DFT results

Ti₄Ru (112̄0) (No. 166), 8.8 Å film; TM; density of states within about 0.2 eV of the Fermi level: 1.258 states/eV per atom